{"formula": "Cs2TeO4 (caesium tellurate)", "sg": "#62", "xc": "r²SCAN", "avg. Bader vol. (Cs) [Å³]": 36.6, "avg. Bader vol. (Te) [Å³]": 13.0, "avg. Bader vol. (O) [Å³]": 20.3}
{"formula": "CeUZn2Sb2O2", "sg": "#99", "xc": "r²SCAN", "transport spin polarization P_t [%]": -6}
{"formula": "Ra2DyCu2CoO7", "sg": "#47", "xc": "r2SCAN+U", "remark": "4f levels left out", "calculated band gap E_g [eV]": 0.3}
{"formula": "SrGdCuTeS2", "sg": "#63", "xc": "r2SCAN+rVV10", "energy offset ΔE to the next same-spin valence band [eV]": 0.15}